DFT results

## amorphous SiO2 with 4.1 OH per nm², full inhibitor layer of butylamine (bound by BuNH2 + OH* → C4H10N* + H2O), 1.45 nm² cell, 3.4 molecules per nm²
HSE06-D3(BJ)//r²SCAN+rVV10 results
remark: r2SCAN+rVV10 missed its lab check on layers' densities and losses; one patch of a glass that a learned potential made; the full layer is unfavourable at 200 °C and 100 Pa; the slab has a lower form; this layer may not form
mean reaction energy per molecule: 0.11 eV
reaction energy of putting back the most weakly held molecule: 0.30 eV